{"formula": "electron-induced cleavage of a free IrI(CO)₃ molecule into neutral IrI(CO)₂, the CO⁺ fragment ion and 2 outgoing electrons", "xc": "ωB97M-V//ωB97X-D3(BJ)", "remark": "not checked against measurements", "thermochemical threshold energy at 0 K [eV]": 15.82}
{"formula": "gas-phase reaction B(OiPr)3 + H2O → B(OH)(OiPr)2 + iPrOH", "xc": "ωB97M-V//PBE0-D3(BJ)", "remark": "not checked against measurements", "reaction enthalpy at 298 K [kJ/mol]": 8.3, "Gibbs energy of reaction at 298 K and 1 bar [kJ/mol]": -5, "Gibbs energy of reaction at 500 K and 1 bar [kJ/mol]": -16, "Gibbs energy of reaction at 700 K and 1 bar [kJ/mol]": -27}